| compound | case | method | remark | result |
|---|---|---|---|---|
| aqueous cleavage of the Ge-S bond of Ge(OH)3-SGeH3 (a cluster model of sulfur-passivated germanium) by HF | 1 M etchant, 3 more waters treated explicitly, associative channel | PBE0-D3(BJ)/SMD//B3LYP-D4 | this method missed its lab check; the change with temperature is unreliable | log10 of the Eyring rate constant per bond (s⁻¹) at 80 °C and 1 M etchant 1.3 |
| neutral In–P bond hydrolysis in In(OH)2(H2O)–PH2 (InP cluster model) in water | no added explicit water, 1 mol L⁻¹ etchant, hydrolytic cleavage path | r2SCAN-D4/SMD//B3LYP-D4 | this method missed its lab check; the change with temperature is unreliable; the metal has fewer neighbors than in many solids, so may react far more easily than its film; the metal may hold too few waters; ωB97M-V's barriers on metals are below measured ones | lg(k/s⁻¹) per bond from Eyring theory in pure H2O at 80 °C -0.7; lg(k/s⁻¹) per bond from Eyring theory in pure H2O at 160 °C 0.8 |